{"compound": "beryllium-doped InAlP2 (P-4m2) containing 6.8×10²⁰ cm⁻³ of substitutional Be_Al (6.25% of that sublattice)", "system": "ordered alloy, periodically repeated neutral dopants, lattice constants fixed at the undoped r2SCAN values, no SOC", "method": "r²SCAN", "remark": "not checked against measurements", "E_c(0.21 of Γ→Z) − E_CBM in the undoped host [eV]": 0.133, "change in the conduction valley energy at 0.21 of the Γ→Z path relative to the band edge due to doping [eV]": -0.012, "energy of the R-point conduction-band valley above the conduction-band minimum (undoped host) [eV]": 0.264, "doped-minus-undoped energy of the conduction valley at R relative to the conduction band edge [eV]": -0.034}